At the TASK on r²SCAN geometries level, the F-43m phase of SiGe with Tl-for-Si substitution at 6.25% of the Si positions (doping level 1.5×10²¹ cm⁻³) (ordered alloy, periodic array of neutral dopants, at the undoped r2SCAN lattice, no spin-orbit coupling) (remark: not checked against measurements) shows an energy of the conduction valley at L relative to the band edge (undoped host) of 0.541 eV and a change on doping in the energy of the conduction valley at L relative to the band edge of 0.020 eV.